{"compound": "ordered ZnS0.5Te0.5", "space_group": "P3m1, no. 156", "system": "biaxially strained by +2% in the (0001) plane", "method": "PET-OMat-S (machine-learned potential)", "total energy per atom referenced to zero strain [meV/atom]": 6.233, "average in-plane stress (σ_xx + σ_yy)/2 (tensile > 0) [GPa]": 2.018}
{"compound": "TiAl3-type Ga3Nb", "system": "biaxially strained by +1.5% in the (001) plane", "method": "LDA", "density of states within about 0.2 eV of the Fermi energy [states/eV per atom]": 0.159, "average electron speed at the Fermi level [10⁵ m/s]": 3.432, "total energy per atom referenced to zero strain [meV/atom]": 7.374, "average in-plane stress (σ_xx + σ_yy)/2 (tensile > 0) [GPa]": 5.069}
{"compound": "VTi3CN3", "space_group": "P4mm, no. 99", "method": "SevenNet-l3i5 (machine-learned potential)", "VRH shear modulus G [GPa]": 143.6, "VRH Young's modulus [GPa]": 368.1, "C11 [GPa]": 439.6, "C12 [GPa]": 204.8, "C13 [GPa]": 169.5, "C33 [GPa]": 570.9}
{"compound": "NaTl-type ZnLi", "space_group": "Fd-3m, no. 227", "method": "PBEsol", "electrical resistivity at 300 K [μΩ·cm]": 7.0}